Computed values

Within PBEsol, LiAgB2S4 (space group I-4) is found to have a formation energy per atom of -0.57 eV per atom.